Calculations on the elementary step CH₃CH(CH₃)OH* → CH₃C(CH₃)OH* + H* on C₂H₅-covered Ru(0001) with 4.9 preadsorbed C₂H₅ per nm² (lateral cell area: 1.02 nm²) with harmonic transition-state theory on optB88-vdW//rev-vdW-DF2 (remark: the same calculation in rev-vdW-DF2 missed its lab check on clean surfaces' barriers; the layer has a lower arrangement that the search missed; the search may have missed a lower arrangement of the layer; may be too fast, as any rise to the separated fragments isn't counted) yield a lg(k_fwd/s⁻¹) at 200 °C of -0.6, a lg(k_fwd/s⁻¹) at 300 °C of 1.7, a lg(k_fwd/s⁻¹) at 400 °C of 3.3 and a log10(reaction probability per collision from the gas) at 300 °C, site blocking by the layer ignored of -9.8.

With r²SCAN, we obtain for O vacancy with added F near the amorphous La₂O₃/amorphous HfO₂ interface (0.5 Å deep in a-HfO₂, measured from interface 1) (remark: one site in one model; a lower structure may be missing; not checked against measurements) a passivation reaction energy at the midgap Fermi level of amorphous La₂O₃, chemical potential set by F₂ molecules (negative if exothermic) of -5.18 eV and an E_reaction (passivation by HF, −1/2 H₂) at EF = E_midgap of a-La₂O₃, negative for exothermic of -2.37 eV.

Calculations on the band of the Al-N stretch of NH2 bonded to Al (mixed with the rock of NH2 bonded to Al; motion of the slab's own bonds; 5 modes per cell) at the reacting site after the step N-H* + MoO2Cl2 → N-MoO2Cl* + HCl on saturated AlN(10-10) with one Al–NH₂ bond per topmost Al and one N–H bond per topmost N (A_cell = 0.9 nm²) with rev-vdW-DF2 (remark: the product may have lower forms) yield an intensity-weighted ⟨ν̃_harm⟩ of 726 cm⁻¹.

With r²SCAN+rVV10 on rev-vdW-DF2 geometries, we obtain for an ordered monolayer of the thiol C6HF5S (R-SH → RS* + ½ H2, R = pentafluorophenyl) on bare (110)-oriented NiAl surface (packing density 4.33 molecules/nm², 2 per supercell) (remark: not checked against measurements) a ΔE_rxn per molecule (vs uncoated surface + gas, negative if favourable) of -1.52 eV and a φ (uncoated substrate) of 4.86 eV.

With LAK ΔSCF on r²SCAN geometries, we obtain for a Zn atom (neighbours O at 1.96, 2.00 and 2.04 Å; H at 1.59 Å; nearest metal Zn at 2.72 Å; 1.59 Å from the defect) at an O vacancy with one H 3.5 Å away (charge -1; as H on metal; the missing O was bonded to 1 In and 3 Zn; the metals nearest to the vacant site are In at 1.6 Å, Zn at 1.9 Å, Zn at 2.6 Å, Zn at 2.6 Å and Zn at 3.0 Å) in amorphous oxide of In and Zn in the atomic ratio 1:5 (remark: not checked against measurements; a learned potential made the glass; metals trap two of the electrons, and in HSE06 such forms are almost never as stable as charge +1; includes a lasting rearrangement of the glass; without the cell's charged background, about 0.2 eV higher per unit of positive charge) a Zn 2p core-level binding energy shift relative to the Zn average in the defect-free film of 0.06 eV.

Calculations on a complex of tantalum substituting for zirconium and silicon substituting for zirconium in monoclinic ZrO₂ (space group P2₁/c) (charge 0, spin 1/2, about C1 symmetry, nucleus: Si with 3 O at 1.66 to 1.69 Å, part of the defect and with the most spin) with HSE06 (remark: this charge is never the stable one; the isotropic part lacks core polarization) yield an isotropic HFCC of ²⁹Si of -1624 MHz and an anisotropic part b of the silicon-29 hyperfine interaction (where A∥ = a + 2b) of -60.3 MHz.

With PBEsol, we obtain for B3 (zinc blende) Zn₀.₆₇Mg₀.₃₃O with 8.33% of the anion sites substituted by S (cell and ions relaxed to zero stress, single Zn₃₂Mg₁₆O₄₄S₄ SQS cell) (remark: not checked against measurements) a lattice parameter a of 4.617 Å.

Calculations on an O atom (bonded to 1 In and 3 Ga at 1.92 to 2.17 Å) in amorphous In-Ga oxide (In:Ga = 1:5) (defect-free, quenched sample 7) with r²SCAN with semicore states (remark: such values missed their lab check; a learned potential made the glass) yield a ¹⁷O quadrupole coupling constant (C_Q) of 3.24 MHz.